tetragonal Y₂RuIr₃Si₄ in P4̄m2, no. 115, germanium replacing silicon (site 2 of 3), 1-in-16 replacement | r²SCAN | substitution energy 0.7 eV
monoclinic Pb₆S₂Se₃Te in Pm, no. 6, germanium replacing lead (site 5 of 6), 1-in-12 replacement | r²SCAN | substitution energy 1.2 eV
monoclinic In₃P₂Sb in Cm, no. 8, gallium replacing indium (site 1 of 6), 1-in-18 replacement | MACE-MPA-0+D3(BJ) (machine-learned potential) | substitution energy -0.1 eV
tetragonal YbBi₂O₄I in P4/mmm, no. 123, sulfur replacing oxygen, 1-in-16 replacement | r²SCAN (remark: doubtful: two programs disagree under PBEsol) | substitution energy 3.4 eV
orthorhombic Ca₅AuSi₂ in Fmmm, no. 69, hafnium replacing calcium (site 2 of 3), 1-in-20 replacement | r²SCAN | substitution energy 0.9 eV
tetragonal SrAuF₄ in I4/mcm, no. 140, oxygen replacing fluorine, 1-in-16 replacement | r²SCAN | substitution energy 2.0 eV
triclinic Zr₂Ni₂P₃ in P1̄, no. 2, platinum replacing nickel (site 1 of 2), 1-in-8 replacement | BEEF-vdW (remark: doubtful: it includes the strain energy of another functional's geometry) | substitution energy 0.5 eV
rhombohedral Cd₂HgSe₃ in R3, no. 146, zinc replacing cadmium (site 2 of 2), 1-in-8 replacement | GGA-PBEsol | substitution energy -0.1 eV
cubic MgHfPd₂ in Fm3̄m, no. 225, titanium replacing hafnium, 1-in-8 replacement | r²SCAN | substitution energy 0.4 eV
Cu4BiP10 in R3m, Ge substituting for Bi, 1 in 4 | PET-OMAD-S (machine-learned potential) | substitution energy -0.3 eV
cubic K₂TaSnO₆ in Fm3̄m, no. 225, germanium replacing tin, 1-in-4 replacement | OFR2 (remark: doubtful: it includes the strain energy of another functional's geometry) | substitution energy 0.7 eV
tetragonal Sc₆ZnSnN₈ in P4̄2m, no. 111, yttrium replacing scandium (site 2 of 3), 1-in-12 replacement | r²SCAN | substitution energy 0.5 eV
monoclinic La₂Au₇Al₃ in P2/m, no. 10, silicon replacing aluminum (next to 2 Al and 6 Au), 1-in-6 replacement | r²SCAN | substitution energy 0.7 eV
tetragonal Fe₆Ga₂N in P4/mmm, no. 123, oxygen replacing nitrogen, 1-in-4 replacement | GGA-PBEsol | substitution energy 0.2 eV
tetragonal AgBiF₄ in I4₁md, no. 109, lead replacing bismuth, 1-in-4 replacement | AM05 (remark: doubtful: it includes the strain energy of another functional's geometry) | substitution energy 0.9 eV
Ba2CuSi2O7 in P-421m, Sb substituting for Si, 1 in 8 | PET-OMat-S+D3(BJ) (machine-learned potential) | substitution energy 5.4 eV
tetragonal Hf₂Nb₂In in I4/mmm, no. 139, aluminum replacing indium, 1-in-5 replacement | PET-OMAD-S (machine-learned potential) | substitution energy -0.1 eV
delafossite AgAlO₂ in R3̄m, no. 166, arsenic replacing aluminum, 1-in-16 replacement | r²SCAN | substitution energy 7.3 eV
Ta4RhCo in P4/mcc, Cu substituting for Co, 1 in 4 | r2SCAN+rVV10 | substitution energy 0.9 eV
rock-salt CdS, titanium replacing cadmium, 1-in-27 replacement | GGA-PBEsol (remark: doubtful) | substitution energy -1.7 eV
tetragonal Ti₃GeO₈ in P4̄m2, no. 115, niobium replacing titanium (site 1 of 2), 1-in-12 replacement | r2SCAN+D3(BJ)-ATM | substitution energy 1.7 eV
triclinic In₂Al₄AsSb₅ in P1, no. 1, zinc replacing indium (next to 1 As and 3 Sb), 1-in-4 replacement | GGA-PBEsol (remark: doubtful) | substitution energy 0.3 eV
orthorhombic CdHgZn₂Se₄ in Pmm2, no. 25, indium replacing mercury, 1-in-4 replacement | r2SCAN+D4+SOC (remark: doubtful: it includes the strain energy of another functional's geometry) | substitution energy 0.1 eV
cubic Ti₆Ir₇Al₁₆ in Fm3̄m, no. 225, gallium replacing aluminum (13-fold site), 1-in-16 replacement | SOGGA | substitution energy 0.5 eV
orthorhombic CuAlSSe in I2₁2₁2₁, no. 24, tin replacing aluminum, 1-in-8 replacement | r2SCAN+rVV10 | substitution energy 2.8 eV
hexagonal Mg₂PdGa₃ in P6₃/mmc, no. 194, cadmium replacing gallium, 1-in-18 replacement | GGA-PBEsol | substitution energy 0.4 eV
In in I4/mmm, V substituting for In, 1 in 32 | r²SCAN (remark: doubtful) | substitution energy 0.9 eV
orthorhombic Cu₃Al in Pmmn, no. 59, gallium replacing copper (site 1 of 2), 1-in-24 replacement | r²SCAN | substitution energy 0.1 eV
Al7N2As5 in Cm, Se substituting for As (site 3 of 3), 1 in 10 | SCAN+rVV10 (remark: doubtful: it includes the strain energy of another functional's geometry) | substitution energy -0.3 eV
orthorhombic Ca₂Ni₄ZnP₃ in C222, no. 21, sulfur replacing phosphorus (5-fold site), 1-in-9 replacement | optPBE-vdW (remark: doubtful: it includes the strain energy of another functional's geometry) | substitution energy -0.2 eV
M'-type GdTaO₄, lutetium replacing gadolinium, 1-in-4 replacement | r²SCAN | substitution energy 0.0 eV
orthorhombic La₂GaAl₅ in Amm2, no. 38, lead replacing gallium, 1-in-4 replacement | r²SCAN (remark: doubtful) | substitution energy 0.6 eV